* Sc6PtP2Se3 (C2/m, monoclinic): DFT-r2SCAN interband part of Im ε(ω) at a photon energy of 3 eV 8.8, interband part of Im ε(ω) at a photon energy of 5 eV 10